Computed values

Within ωB97M-V//PBE0-D3(BJ), the gas-phase reaction Ta(NMe2)5 + H2O → Ta(NMe2)4(OH) + HNMe2 (remark: not checked against measurements) is found to have a reaction enthalpy at 298 K of -48.4 kJ mol⁻¹, a reaction free energy at 298 K and 1 bar of -61 kJ mol⁻¹, a reaction free energy at 500 K and 1 bar of -69 kJ mol⁻¹ and a reaction free energy at 700 K and 1 bar of -76 kJ mol⁻¹.
Within transition-state theory on r2SCAN+rVV10, the reaction HfCpCl3 → Hf(C5H5)Cl2* + Cl* (HfCpCl3 = trichloro(cyclopentadienyl)hafnium) at a full inhibitor layer of butanethiol (bound by BuSH → C4H9S* + ½ H2; 6.1 per nm²) on Cu (111), bare (1.48 nm² slab cell, gas phase at 10 Pa) (remark: not checked against measurements; a surface atom is drawn up, over an unknown barrier; from a constrained structure, not a true saddle; its electronic state is in doubt; with estimated vibrations) is found to have a log10 of the frequency factor for reaction of the adsorbed molecule in s⁻¹ at 250 °C of 12.7 and a log k (base 10, k in s⁻¹) for the surface reaction from the adsorbed state at 250 °C of -23.8.
MeSO3H adsorbed on amorphous SiO2 with 4.1 OH per nm² (non-dissociative adsorption, θ = 0.69 nm⁻²) was studied in r2SCAN+rVV10 (remark: distant slab atoms move, so it may depend on the cell's size; one small patch, and a learned potential made the glass; the surface is metastable, as it has a lower form), where its E_def,surf equals 0.28 eV, its adsorbate preparation energy equals 0.16 eV, its interaction energy between the distorted adsorbate and distorted surface equals -1.64 eV and its nonlocal correlation contribution to the adsorption energy (dispersion) equals -0.39 eV.
Within HSE06 on r2SCAN+rVV10 geometries, baddeleyite-type (P21/c) ZrO2 with Sc substituting 6.25% of the cations, dopant-compensating vacancies on 1.56% of the O sites and additional uncompensated vacancies on 1.56% of the O sites (fully relaxed, single Zr30Sc2O62 SQS) (remark: not checked against measurements) is found to have a relative energy (polar Pca2_1 phase = 0) of -56.1 meV per formula unit.